Relaxed structures from a DFT study of an N vacancy near the interface of Al2SiO5 on GaN(0001)

They can include metastable forms and reference structures, such as a clean host or a free molecule. Learned potentials proposed many of the starting structures, and made any amorphous part.

A periodic cell (Al30Ga75H4N74O76Si15, charge +1), relaxed in HSE06:
274
Lattice="11.4785 0 0 -0.4415 11.47 0 0.5053 -0.5656 23.5528" pbc="T T T"
N 3.585 0.927 0.041
N 4.966 6.28 0.016
N 0.466 1.665 0.068
N 2.692 3.963 0.099
N 8.075 5.551 0.086
N 10.283 7.847 0.078
N 7.238 8.606 0.054
N 0.993 10.137 0.054
N 9.38 10.872 0.084
Ga 8.458 0.728 0.493
Ga 5.384 1.49 0.497
Ga 7.573 3.728 0.544
Ga 3.623 7.544 0.497
Ga 10.682 3.004 0.644
Ga 4.503 4.501 0.56
Ga 1.414 5.298 0.631
Ga 9.876 6.006 0.617
Ga 6.705 6.829 0.603
Ga 5.848 9.838 0.556
Ga 2.816 10.558 0.592
Ga 2.238 2.19 0.694
Ga 0.583 8.336 0.664
Ga 8.937 9.085 0.725
Ga -0.334 11.382 0.72
N 8.47 0.689 2.48
N 5.395 1.448 2.485
N 7.597 3.74 2.517
N 3.61 7.568 2.544
N 5.847 9.883 2.529
N 2.292 2.194 2.622
N 10.688 2.98 2.594
N 4.506 4.493 2.568
N 1.424 5.295 2.586
N 9.82 6.04 2.577
N 6.724 6.812 2.595
N 0.563 8.332 2.599
N 8.944 9.099 2.645
N 2.759 10.617 2.56
N -0.346 11.378 2.64
Ga 4.942 6.291 2.999
Ga 6.717 0.191 3.167
Ga 3.644 0.925 3.197
Ga 0.525 1.701 3.25
Ga 8.912 2.465 3.172
Ga 5.841 3.223 3.161
Ga 2.737 3.996 3.195
Ga 11.137 4.765 3.213
Ga 8.048 5.516 3.181
Ga 1.876 7.058 3.234
Ga 10.273 7.817 3.232
Ga 7.155 8.606 3.203
Ga 4.085 9.35 3.174
Ga 1.004 10.117 3.237
Ga 9.349 10.9 3.224
N 6.717 0.19 5.13
N 8.921 2.467 5.129
N 5.828 3.257 5.122
N 8.019 5.53 5.139
N 4.083 9.328 5.14
N 3.635 0.927 5.156
N 0.542 1.7 5.195
N 2.757 4.008 5.154
N 11.137 4.763 5.159
N 1.896 7.053 5.179
N 10.274 7.826 5.178
N 7.139 8.58 5.156
N 0.992 10.119 5.184
N 9.36 10.887 5.17
Ga 11.574 -0.089 5.83
Ga 8.483 0.692 5.795
Ga 5.389 1.46 5.782
Ga 2.316 2.206 5.814
Ga 10.686 2.977 5.789
Ga 7.6 3.735 5.772
Ga 4.513 4.522 5.782
Ga 1.424 5.27 5.8
Ga 9.812 6.041 5.779
Ga 6.689 6.798 5.775
Ga 3.657 7.559 5.805
Ga 0.562 8.344 5.83
Ga 8.927 9.095 5.796
Ga 5.831 9.876 5.793
Ga 2.755 10.614 5.823
N 8.495 0.689 7.74
N 5.38 1.468 7.723
N 10.694 2.977 7.734
N 7.599 3.733 7.717
N 4.503 4.524 7.717
N 1.431 5.274 7.739
N 9.824 6.038 7.715
N 6.689 6.795 7.709
N 3.652 7.556 7.735
N 8.926 9.092 7.743
N 5.824 9.873 7.738
N 11.566 -0.096 7.79
N 2.307 2.207 7.776
N 0.569 8.356 7.775
N 2.749 10.613 7.781
Ga 6.716 0.202 8.347
Ga 8.049 5.53 8.308
Ga 3.64 0.923 8.412
Ga 0.521 1.698 8.393
Ga 8.936 2.473 8.378
Ga 5.824 3.249 8.365
Ga 2.745 4.006 8.395
Ga 11.146 4.758 8.359
Ga 4.942 6.282 8.422
Ga 1.883 7.054 8.389
Ga 10.272 7.824 8.362
Ga 7.151 8.587 8.36
Ga 4.072 9.332 8.429
Ga 9.348 10.87 8.423
Ga 0.989 10.139 8.473
N 8.069 5.549 10.227
N 6.707 0.229 10.266
N 8.947 2.493 10.332
N 5.81 3.269 10.305
N 11.164 4.756 10.303
N 1.893 7.054 10.315
N 10.305 7.812 10.293
N 7.137 8.567 10.292
N 3.638 0.916 10.375
N 0.502 1.695 10.351
N 2.739 4.007 10.356
N 4.937 6.259 10.364
N 4.067 9.297 10.375
N 9.306 10.86 10.397
N 0.975 10.172 10.479
Ga 5.402 1.469 10.94
Ga 2.285 2.205 10.886
Ga 7.596 3.795 10.856
Ga 9.828 6.04 10.851
Ga 6.718 6.779 10.893
Ga 0.578 8.324 10.941
Ga 5.841 9.885 10.898
Ga 11.483 -0.06 11.045
Ga 8.437 0.716 10.962
Ga 10.699 3.007 10.978
Ga 1.427 5.302 10.961
Ga 8.907 9.02 10.994
Ga 4.495 4.506 11.052
Ga 3.631 7.523 11.114
Ga 2.811 10.593 11.112
H 9.014 8.657 12.478
O 6.014 10.341 12.606
O 2.233 2.091 12.743
O 7.57 3.829 12.7
O 9.79 5.67 12.69
O 6.848 6.405 12.673
O 0.951 8.188 12.744
O 8.344 1.086 12.827
O 5.455 1.825 12.795
O 11.084 0.382 12.893
O 11.106 3.161 12.877
O 4.155 4.16 12.916
O 1.176 5.455 12.857
O 3.554 7.068 12.883
O 3.294 10.447 12.876
Al 7.112 2.263 13.417
Al 0.615 1.781 13.514
Al 11.131 4.833 13.491
Al 8.196 5.429 13.505
Al 3.863 2.238 13.603
Al 2.152 6.642 13.793
Al 9.504 0.187 13.88
O 8.146 10.093 14.006
Si 6.46 10.076 14.093
Si 0.552 8.815 14.178
Al 6.36 7.041 14.278
Si 4.281 4.761 14.447
O 1.338 10.194 14.445
Si 2.868 10.796 14.375
O 10.495 8.877 14.471
O 3.455 0.894 14.641
O 8.132 7.032 14.611
O 5.952 8.646 14.614
O 5.562 5.599 14.832
Al 8.837 8.631 14.846
O 8.78 4.479 14.867
O 7.12 2.405 15.088
O 4.097 3.248 15.133
O 2.954 5.505 15.1
O 1.157 7.533 15.067
O 6.487 -0.289 15.16
O 0.784 1.725 15.185
O 11.199 5.254 15.266
O 9.723 0.76 15.456
O 3.56 10.285 15.833
Si 9.774 4.763 16.031
Al 0.106 6.763 16.428
O 8.615 9.225 16.418
Al 5.618 -0.378 16.642
Al 1.086 0.849 16.577
Si 6.689 2.439 16.584
Al 3.657 2.399 16.745
O 5.326 1.518 16.843
O 10.109 3.383 16.867
O 0.783 10.602 16.884
Al 9.501 1.35 17.006
O 1.763 3.515 16.977
Al 2.773 5.038 16.964
O 9.7 6.119 16.956
O 6.608 3.886 17.235
O 2.711 0.992 17.302
O 1.47 6.189 17.415
O 11.175 8.166 17.385
Al 2.665 10.645 17.381
O 7.794 1.62 17.541
Al 11.709 3.251 17.71
O 4.009 3.887 17.743
O 3.898 6.618 17.703
O 6.71 6.778 17.763
Si 8.152 9.697 17.832
O 6.542 10.13 17.771
O 11.308 1.396 17.88
Si 0.406 9.436 17.964
O 9.378 -0.284 18.225
Al 8.438 6.737 18.227
O 2.035 9.061 18.186
O 4.221 10.8 18.204
Al 2.415 7.329 18.444
Si 5.317 6.899 18.539
Al 5.556 4.083 18.598
O 8.454 8.444 18.824
Al 10.759 0.15 19.247
O 11.322 4.099 19.178
Al 5.446 10.062 19.215
O 11.258 10.2 19.205
O 8.839 5.318 19.277
O 4.968 8.301 19.306
Al 7.54 1.733 19.395
O 9.161 2.552 19.484
O 5.368 5.582 19.565
O 6.197 2.823 19.655
Si 9.766 4.097 19.67
O 7.102 0.083 19.977
O 2.082 6.961 20.05
O 10.688 0.903 20.9
O 5.35 10.026 21.081
O 1.747 -0.371 21.322
O 1.417 2.568 21.325
O 10.127 3.829 21.302
O 2.324 4.725 21.325
O 9.395 7.294 21.322
O 7.657 1.978 21.358
O 4.607 2.617 21.432
O 6.351 7.486 21.367
O 2.923 9.036 21.381
O 8.034 9.845 21.358
Al 9.436 2.15 21.521
Si 6.237 2.933 21.511
O 6.68 4.479 21.527
Al 5.655 5.871 21.495
O 0.318 6.041 21.494
Si 2.396 6.355 21.499
O 4.041 6.676 21.536
Al 4.606 8.435 21.513
O 0.23 8.654 21.471
Si 6.755 10.798 21.48
Al 0.464 4.232 21.578
Al 7.931 8.13 21.698
Al 0.828 0.991 21.762
Al 3.046 3.204 21.801
Si 1.519 9.593 21.829
Si 10.88 7.32 21.874
H 4.038 0.364 22.575
H 8.548 4.995 22.62
H 9.89 10.226 22.62
N 7.178 -0.345 23.258
N 9.466 1.934 23.427
N 6.315 2.686 23.431
N 2.307 6.523 23.385
N 11.69 4.173 23.524
N 4.629 8.745 23.499

A periodic cell (Al30Ga75H4N74O76Si15, net moment 1 μB), relaxed in HSE06:
274
Lattice="11.4785 0 0 -0.4415 11.47 0 0.5053 -0.5656 23.5528" pbc="T T T"
N 3.578 0.906 0.031
N 0.453 1.648 0.066
N 2.672 3.943 0.083
N 8.056 5.545 0.102
N 10.278 7.833 0.086
N 7.225 8.576 0.076
N 0.986 10.121 0.059
N 9.369 10.854 0.088
Ga 8.453 0.715 0.5
Ga 5.377 1.474 0.489
Ga 7.563 3.72 0.548
Ga 4.492 4.48 0.548
Ga 1.408 5.286 0.636
Ga 9.857 5.996 0.634
Ga 3.635 7.51 0.552
Ga 5.843 9.819 0.573
Ga 2.811 10.539 0.601
Ga 2.231 2.171 0.686
Ga 10.677 2.993 0.652
Ga 6.665 6.802 0.66
Ga 0.584 8.315 0.676
Ga 8.927 9.066 0.739
Ga -0.343 11.365 0.725
N 8.47 0.684 2.483
N 5.394 1.419 2.469
N 7.592 3.735 2.517
N 4.486 4.422 2.5
N 5.849 9.871 2.534
N 2.279 2.164 2.608
N 10.685 2.975 2.597
N 1.418 5.289 2.587
N 9.803 6.034 2.592
N 6.671 6.788 2.634
N 3.639 7.527 2.57
N 0.57 8.315 2.61
N 2.759 10.596 2.56
N -0.351 11.363 2.641
N 8.941 9.085 2.653
Ga 5.831 3.198 3.144
Ga 6.716 0.178 3.171
Ga 3.642 0.909 3.192
Ga 8.905 2.466 3.177
Ga 2.727 3.969 3.178
Ga 11.132 4.765 3.221
Ga 8.018 5.522 3.21
Ga 4.903 6.176 3.212
Ga 10.276 7.809 3.245
Ga 7.146 8.583 3.22
Ga 4.089 9.325 3.184
Ga 1.004 10.104 3.243
Ga 9.345 10.889 3.231
Ga 0.518 1.688 3.252
Ga 1.901 7.047 3.257
N 6.728 0.205 5.131
N 8.921 2.491 5.132
N 5.836 3.23 5.101
N 2.717 3.981 5.134
N 4.091 9.384 5.14
N 3.632 0.937 5.15
N 0.534 1.701 5.196
N 11.13 4.785 5.165
N 7.972 5.578 5.168
N 1.966 7.067 5.202
N 10.296 7.836 5.19
N 7.182 8.638 5.163
N 0.997 10.124 5.189
N 9.371 10.907 5.174
Ga 4.508 4.564 5.639
Ga 11.58 -0.084 5.83
Ga 8.488 0.711 5.792
Ga 5.389 1.466 5.774
Ga 2.31 2.209 5.806
Ga 10.689 2.993 5.785
Ga 7.584 3.763 5.763
Ga 1.439 5.286 5.789
Ga 9.787 6.058 5.781
Ga 6.6 6.894 5.813
Ga 3.793 7.582 5.827
Ga 0.601 8.338 5.831
Ga 8.95 9.115 5.801
Ga 5.845 9.896 5.793
Ga 2.761 10.627 5.82
N 4.513 4.559 7.642
N 8.503 0.705 7.741
N 5.384 1.483 7.72
N 10.701 2.991 7.734
N 7.605 3.751 7.714
N 1.438 5.29 7.735
N 9.834 6.053 7.72
N 5.834 9.892 7.748
N 11.576 -0.082 7.794
N 2.313 2.22 7.773
N 6.717 6.821 7.76
N 3.652 7.584 7.77
N 0.577 8.369 7.781
N 8.94 9.111 7.753
N 2.756 10.63 7.784
Ga 6.721 0.221 8.343
Ga 5.816 3.281 8.326
Ga 11.158 4.773 8.349
Ga 8.058 5.548 8.307
Ga 3.646 0.939 8.403
Ga 0.53 1.714 8.387
Ga 8.938 2.491 8.368
Ga 2.77 4.028 8.356
Ga 4.952 6.299 8.406
Ga 1.895 7.07 8.386
Ga 10.282 7.838 8.36
Ga 7.165 8.61 8.375
Ga 4.081 9.351 8.435
Ga 9.357 10.887 8.422
Ga 0.998 10.15 8.47
N 8.081 5.559 10.233
N 6.716 0.247 10.266
N 8.953 2.508 10.328
N 5.812 3.289 10.282
N 2.752 4.022 10.335
N 11.174 4.768 10.3
N 1.9 7.067 10.319
N 10.314 7.825 10.296
N 7.149 8.59 10.313
N 3.644 0.932 10.372
N 0.51 1.709 10.35
N 4.944 6.27 10.361
N 4.078 9.316 10.386
N 9.315 10.877 10.399
N 0.984 10.185 10.483
Ga 7.597 3.807 10.841
Ga 9.838 6.051 10.846
Ga 5.408 1.491 10.921
Ga 2.295 2.224 10.872
Ga 1.44 5.312 10.945
Ga 6.726 6.792 10.882
Ga 0.587 8.335 10.941
Ga 5.849 9.906 10.905
Ga 11.493 -0.047 11.039
Ga 8.445 0.733 10.956
Ga 10.705 3.021 10.968
Ga 4.502 4.521 11.037
Ga 8.921 9.035 10.999
Ga 3.641 7.535 11.107
Ga 2.819 10.61 11.109
H 9.054 8.675 12.484
O 6.005 10.374 12.615
O 2.241 2.104 12.736
O 7.573 3.839 12.691
O 9.8 5.68 12.69
O 6.854 6.415 12.667
O 8.353 1.102 12.825
O 5.46 1.841 12.784
O 1.188 5.463 12.849
O 0.958 8.196 12.751
O 11.091 0.391 12.892
O 11.113 3.17 12.875
O 4.159 4.173 12.907
O 3.563 7.086 12.884
O 3.293 10.47 12.879
Al 7.116 2.276 13.408
Al 0.623 1.79 13.506
Al 11.145 4.843 13.479
Al 8.201 5.438 13.492
Al 3.87 2.251 13.592
Al 2.156 6.658 13.783
Al 9.51 0.199 13.874
O 8.149 10.105 13.995
Si 6.464 10.089 14.092
Si 0.558 8.825 14.182
Al 6.366 7.05 14.268
Si 4.282 4.774 14.438
Si 2.873 10.813 14.377
O 10.502 8.895 14.478
O 1.344 10.205 14.45
O 3.462 0.912 14.645
O 8.139 7.045 14.603
O 5.958 8.655 14.604
O 5.563 5.612 14.827
Al 8.841 8.645 14.835
O 8.764 4.489 14.865
O 7.116 2.404 15.082
O 4.102 3.26 15.124
O 2.956 5.515 15.094
O 1.159 7.539 15.07
O 6.496 -0.287 15.173
O 0.79 1.717 15.178
O 11.198 5.255 15.256
O 9.727 0.761 15.455
O 3.562 10.295 15.833
Si 9.771 4.762 16.019
Al 0.107 6.76 16.427
O 8.611 9.244 16.403
Al 1.081 0.837 16.569
Si 6.683 2.433 16.577
Al 5.621 -0.378 16.651
Al 3.649 2.395 16.727
O 5.319 1.514 16.835
O 10.108 3.375 16.843
O 0.785 10.592 16.884
Al 9.496 1.355 17.005
O 1.765 3.516 16.955
Al 2.779 5.038 16.959
O 9.703 6.113 16.951
O 6.603 3.878 17.231
O 2.705 0.988 17.297
O 1.47 6.185 17.413
O 11.173 8.161 17.385
Al 2.666 10.642 17.384
O 7.784 1.605 17.531
Al 11.71 3.246 17.687
O 4.005 3.874 17.738
O 3.893 6.598 17.699
O 6.713 6.764 17.753
Si 8.151 9.694 17.824
O 6.539 10.125 17.772
O 11.309 1.391 17.869
Si 0.407 9.428 17.966
O 9.375 -0.287 18.225
Al 8.437 6.724 18.225
O 2.036 9.053 18.186
O 4.22 10.796 18.209
Si 5.319 6.881 18.532
Al 2.417 7.319 18.451
Al 5.552 4.065 18.598
O 8.461 8.435 18.802
O 11.316 4.094 19.148
Al 10.756 0.149 19.242
Al 5.442 10.041 19.217
O 11.257 10.2 19.201
O 8.84 5.304 19.269
O 4.967 8.288 19.277
Al 7.543 1.714 19.395
O 9.167 2.536 19.451
O 6.194 2.798 19.643
O 5.369 5.566 19.556
Si 9.769 4.08 19.654
O 7.101 0.062 19.984
O 2.065 6.952 20.053
O 10.683 0.891 20.897
O 5.343 10.001 21.082
O 1.74 -0.388 21.324
O 7.668 1.974 21.337
O 1.406 2.556 21.32
O 10.13 3.808 21.285
O 2.31 4.716 21.32
O 9.385 7.281 21.331
O 4.602 2.628 21.415
O 6.34 7.475 21.367
O 2.917 9.021 21.39
O 8.026 9.811 21.361
Al 9.437 2.137 21.531
Si 6.239 2.924 21.506
O 6.69 4.468 21.505
Al 5.652 5.855 21.515
O 0.301 6.027 21.497
Si 2.398 6.346 21.503
O 4.036 6.662 21.515
Al 4.599 8.416 21.549
O 0.22 8.64 21.474
Si 6.75 10.769 21.484
Al 0.457 4.225 21.597
Al 7.918 8.102 21.729
Al 0.822 0.977 21.764
Al 3.036 3.196 21.793
Si 1.511 9.577 21.838
Si 10.87 7.306 21.884
H 4.028 0.334 22.566
H 8.513 5.008 22.637
H 9.879 10.205 22.625
N 7.174 -0.363 23.254
N 9.46 1.922 23.43
N 6.313 2.666 23.404
N 2.311 6.509 23.387
N 11.676 4.164 23.531
N 5.461 5.691 23.537
N 4.624 8.717 23.516

A periodic cell (Al30Ga75H4N74O76Si15, charge -1), relaxed in HSE06:
274
Lattice="11.4785 0 0 -0.4415 11.47 0 0.5053 -0.5656 23.5528" pbc="T T T"
N 3.573 0.887 0.024
N 0.443 1.633 0.065
N 2.652 3.924 0.063
N 8.044 5.535 0.108
N 10.274 7.82 0.093
N 7.217 8.554 0.087
N 0.98 10.105 0.065
N 9.361 10.837 0.095
Ga 8.449 0.7 0.512
Ga 5.372 1.459 0.485
Ga 4.481 4.452 0.523
Ga 7.554 3.711 0.554
Ga 1.402 5.272 0.64
Ga 9.844 5.984 0.65
Ga 3.64 7.484 0.59
Ga 5.839 9.799 0.591
Ga 2.807 10.522 0.615
Ga 2.226 2.155 0.683
Ga 10.675 2.981 0.664
Ga 6.643 6.78 0.695
Ga 0.584 8.296 0.689
Ga -0.35 11.35 0.734
Ga 8.919 9.048 0.754
N 4.469 4.35 2.432
N 8.47 0.676 2.49
N 5.394 1.391 2.458
N 7.587 3.729 2.517
N 5.851 9.857 2.542
N 2.267 2.138 2.599
N 10.683 2.969 2.604
N 1.414 5.282 2.586
N 9.791 6.026 2.603
N 3.655 7.496 2.584
N 0.575 8.299 2.62
N 2.758 10.578 2.564
N -0.355 11.349 2.646
N 6.64 6.769 2.653
N 8.938 9.072 2.662
Ga 5.823 3.177 3.133
Ga 6.714 0.163 3.179
Ga 3.64 0.895 3.193
Ga 8.899 2.466 3.185
Ga 2.723 3.948 3.166
Ga 11.129 4.764 3.232
Ga 7.994 5.525 3.237
Ga 7.138 8.559 3.243
Ga 4.09 9.301 3.201
Ga 9.34 10.877 3.242
Ga 0.513 1.676 3.259
Ga 4.874 6.069 3.312
Ga 1.924 7.036 3.281
Ga 10.278 7.8 3.259
Ga 1.005 10.092 3.252
N 6.735 0.216 5.135
N 3.627 0.946 5.149
N 8.922 2.507 5.138
N 5.843 3.204 5.087
N 2.689 3.963 5.12
N 4.093 9.433 5.146
N 0.527 1.701 5.2
N 11.126 4.802 5.174
N 7.937 5.61 5.191
N 2.018 7.077 5.222
N 10.312 7.842 5.202
N 7.212 8.677 5.174
N 0.997 10.127 5.197
N 9.379 10.921 5.182
Ga 4.514 4.613 5.499
Ga 11.583 -0.08 5.835
Ga 8.491 0.725 5.792
Ga 5.388 1.471 5.77
Ga 2.307 2.216 5.802
Ga 10.691 3.006 5.784
Ga 7.569 3.785 5.757
Ga 1.456 5.301 5.784
Ga 9.764 6.069 5.785
Ga 0.633 8.33 5.836
Ga 8.964 9.125 5.809
Ga 5.855 9.911 5.796
Ga 2.762 10.639 5.822
Ga 6.496 6.976 5.858
Ga 3.927 7.607 5.867
N 4.521 4.592 7.592
N 8.508 0.72 7.745
N 5.386 1.498 7.721
N 10.705 3.004 7.738
N 7.608 3.767 7.715
N 1.443 5.307 7.737
N 9.841 6.066 7.728
N 11.583 -0.067 7.803
N 2.317 2.236 7.774
N 6.739 6.847 7.812
N 3.646 7.615 7.816
N 0.58 8.383 7.79
N 8.95 9.13 7.766
N 5.841 9.91 7.761
N 2.758 10.649 7.793
Ga 6.724 0.239 8.344
Ga 5.808 3.312 8.296
Ga 2.792 4.052 8.326
Ga 11.166 4.788 8.343
Ga 8.064 5.565 8.309
Ga 3.648 0.957 8.399
Ga 0.537 1.73 8.384
Ga 8.939 2.509 8.362
Ga 4.957 6.32 8.397
Ga 1.902 7.088 8.39
Ga 10.287 7.851 8.361
Ga 7.175 8.631 8.393
Ga 4.085 9.372 8.45
Ga 9.363 10.904 8.424
Ga 1.004 10.162 8.471
N 8.09 5.57 10.242
N 6.721 0.266 10.272
N 8.957 2.523 10.328
N 5.813 3.308 10.268
N 2.76 4.037 10.323
N 11.181 4.78 10.302
N 1.902 7.082 10.332
N 10.319 7.838 10.303
N 7.158 8.614 10.339
N 3.647 0.949 10.373
N 0.515 1.724 10.354
N 4.948 6.285 10.367
N 4.085 9.339 10.405
N 9.321 10.894 10.405
N 0.989 10.198 10.493
Ga 7.597 3.821 10.832
Ga 9.845 6.063 10.844
Ga 5.411 1.514 10.909
Ga 2.301 2.244 10.864
Ga 1.448 5.324 10.936
Ga 6.732 6.806 10.874
Ga 0.592 8.348 10.946
Ga 5.855 9.928 10.918
Ga 11.499 -0.032 11.038
Ga 8.451 0.751 10.954
Ga 10.709 3.035 10.962
Ga 4.506 4.537 11.027
Ga 8.932 9.052 11.008
Ga 3.648 7.55 11.106
Ga 2.824 10.63 11.112
H 9.09 8.702 12.495
O 5.998 10.404 12.629
O 2.245 2.118 12.735
O 7.574 3.851 12.686
O 9.807 5.692 12.694
O 6.861 6.429 12.666
O 8.358 1.118 12.829
O 5.46 1.858 12.778
O 1.197 5.476 12.849
O 0.961 8.208 12.764
O 11.094 0.404 12.896
O 11.117 3.181 12.877
O 4.16 4.19 12.903
O 3.567 7.11 12.891
O 3.291 10.502 12.887
Al 7.115 2.29 13.402
Al 0.627 1.801 13.502
Al 11.155 4.856 13.471
Al 8.204 5.448 13.483
Al 3.874 2.27 13.587
Al 2.155 6.68 13.778
Al 9.513 0.216 13.878
O 8.149 10.121 13.996
Si 6.465 10.104 14.1
Si 0.561 8.841 14.193
Al 6.372 7.062 14.264
Si 4.281 4.792 14.432
Si 2.873 10.837 14.384
O 10.507 8.918 14.494
O 1.346 10.223 14.457
O 8.145 7.06 14.603
O 5.963 8.666 14.603
O 3.463 0.937 14.658
O 5.561 5.63 14.826
Al 8.843 8.66 14.834
O 8.75 4.502 14.866
O 7.103 2.41 15.076
O 4.103 3.279 15.121
O 2.955 5.53 15.091
O 1.158 7.552 15.08
O 6.5 -0.282 15.191
O 0.791 1.713 15.175
O 11.196 5.26 15.251
O 9.727 0.768 15.464
O 3.561 10.309 15.839
Si 9.769 4.766 16.01
Al 0.107 6.76 16.431
O 8.608 9.259 16.401
Al 1.067 0.819 16.561
Si 6.667 2.429 16.572
Al 5.619 -0.371 16.663
Al 3.626 2.395 16.711
O 5.3 1.516 16.83
O 10.109 3.37 16.819
O 1.771 3.516 16.931
O 9.705 6.111 16.95
O 0.78 10.578 16.885
Al 9.487 1.376 17.01
Al 2.785 5.043 16.954
O 6.594 3.873 17.229
O 2.689 0.983 17.297
O 1.47 6.182 17.414
O 11.171 8.154 17.4
Al 2.662 10.643 17.39
O 7.763 1.587 17.517
Al 11.715 3.24 17.662
O 3.997 3.865 17.739
O 3.889 6.585 17.695
O 6.715 6.753 17.748
Si 8.147 9.694 17.827
O 6.534 10.121 17.78
O 11.309 1.387 17.86
Si 0.405 9.422 17.976
O 9.364 -0.286 18.235
Al 8.438 6.714 18.226
O 2.035 9.049 18.193
O 4.215 10.796 18.218
Si 5.321 6.867 18.526
Al 2.418 7.313 18.459
Al 5.544 4.049 18.599
O 8.462 8.427 18.793
O 11.317 4.089 19.117
Al 10.749 0.155 19.241
Al 5.434 10.026 19.223
O 11.253 10.206 19.202
O 8.844 5.287 19.26
O 4.963 8.277 19.253
Al 7.551 1.7 19.39
O 9.179 2.518 19.385
O 5.367 5.555 19.548
O 6.197 2.779 19.633
Si 9.773 4.056 19.63
O 7.093 0.052 19.997
O 2.054 6.945 20.058
O 10.678 0.883 20.899
O 5.337 9.979 21.083
O 1.734 -0.404 21.327
O 7.693 1.985 21.309
O 1.398 2.542 21.31
O 10.133 3.778 21.26
O 2.297 4.707 21.312
O 9.377 7.271 21.336
O 4.601 2.644 21.395
O 6.332 7.465 21.367
O 2.912 9.008 21.397
O 8.019 9.788 21.359
Si 6.246 2.919 21.496
O 6.696 4.462 21.488
Al 5.649 5.844 21.527
O 0.282 6.011 21.495
Si 2.398 6.336 21.507
O 4.033 6.65 21.502
O 0.214 8.625 21.478
Si 6.746 10.745 21.489
Al 9.446 2.121 21.557
Al 0.45 4.215 21.607
Al 4.592 8.402 21.579
Al 7.909 8.082 21.749
Al 0.82 0.964 21.767
Al 3.027 3.186 21.78
Si 1.505 9.561 21.849
Si 10.862 7.292 21.893
H 4.02 0.307 22.56
H 8.495 5.008 22.643
H 9.871 10.187 22.631
N 7.173 -0.379 23.252
N 9.457 1.909 23.441
N 6.316 2.644 23.374
N 2.31 6.496 23.386
N 11.664 4.152 23.534
N 5.454 5.671 23.523
N 4.62 8.696 23.528
